[PBEsol on rescaled r²SCAN geometries] WN in Pm-3m, no. 221, one Br atom captured by the W monovacancy, Br coordinated by 3 W and 7 N, host N displaced from the lattice sites (remark: not checked against measurements; the lowest interstitial has a host atom off its site, which may take a high barrier to reach; in the undisturbed crystal it would dissolve less, bind to vacancies much more strongly and perhaps move faster; the small cell strains the interstitial, raising its energy): E_b of interstitial Br to the vacancy (no ZPE, E_b > 0 for attraction) = 4.48 eV, vacancy trap binding energy for the bromine interstitial (attraction positive, r2SCAN ZPVE included) = 4.48 eV